4-layer GaSe with AbbA CaaC AccA CbbC stacking, registry given bottom first, anions in caps; rev-vdW-DF2 with spin-orbit coupling (remark: not checked against measurements); average electrostatic potential at the atoms of layer 2 relative to those of layer 1 (layers numbered from the bottom): 38.0 mV; average electrostatic potential at the atoms of layer 3 relative to those of layer 2 (layers numbered from the bottom): 0.0 mV; average electrostatic potential at the atoms of layer 4 relative to those of layer 3 (layers numbered from the bottom): -38.0 mV
a 4-layer stack of GaS in AbbA CaaC AccA CaaC stacking, sites lettered from the bottom, anions in capitals; r2SCAN+rVV10 (remark: not checked against measurements); average electrostatic potential at the atoms of layer 2 relative to those of layer 1 (layers numbered from the bottom): 17.1 mV; interlayer electron transfer from layer 1 up to layer 2: -0.55 ×10¹² cm⁻²; average electrostatic potential at the atoms of layer 3 relative to those of layer 2 (layers numbered from the bottom): 0.1 mV; interlayer electron transfer from layer 2 up to layer 3: 0.00 ×10¹² cm⁻²; average electrostatic potential at the atoms of layer 4 relative to those of layer 3 (layers numbered from the bottom): -6.7 mV; interlayer electron transfer from layer 3 up to layer 4: 0.03 ×10¹² cm⁻²